{"compound": "the gas-phase dissociation GaCl2(OH2)⁺ → GaCl2 + H2O⁺", "method": "ωB97M-V//ωB97X-D3(BJ)", "remark": "not checked against measurements", "dissociation energy (T = 0 K) [eV]": 6.10}
{"compound": "gas-phase dissociation Co(allyl)(CO)⁻ → Co(CO)⁻ + allyl", "method": "ωB97M-V//ωB97X-D3(BJ)", "remark": "not checked against measurements; spin-contaminated", "dissociation energy (T = 0 K) [eV]": 3.01}
{"compound": "gas-phase dissociation InMe2(PH3)⁺ → InMe2 + PH3⁺", "method": "ωB97M-V//ωB97X-D3(BJ)", "remark": "not checked against measurements", "dissociation energy (T = 0 K) [eV]": 4.80}
{"compound": "gas-phase dissociation Te(iPr)⁺ → Te⁺ + iPr", "method": "ωB97M-V//ωB97X-D3(BJ)", "remark": "not checked against measurements", "dissociation energy (T = 0 K) [eV]": 2.94}
{"compound": "gas-phase dissociation SiCl2(NEt2)⁺ → SiCl2 + NEt2⁺ (rearranged)", "method": "ωB97M-V//ωB97X-D3(BJ)", "remark": "not checked against measurements", "dissociation energy (T = 0 K) [eV]": 0.77}
{"compound": "the gas-phase dissociation TaH2Cl2⁻ → TaHCl2 + H⁻", "method": "ωB97M-V//ωB97X-D3(BJ)", "remark": "not checked against measurements", "dissociation energy (T = 0 K) [eV]": 3.68}
{"compound": "the gas-phase dissociation Zn(SiCl3)Cl⁻ → ZnCl + SiCl3⁻", "method": "ωB97M-V//ωB97X-D3(BJ)", "remark": "not checked against measurements", "dissociation energy (T = 0 K) [eV]": 1.39}
{"compound": "YCl2⁻(g) → YCl(g) + Cl⁻(g)", "method": "ωB97M-V//ωB97X-D3(BJ)", "remark": "not checked against measurements", "dissociation energy (T = 0 K) [eV]": 2.87}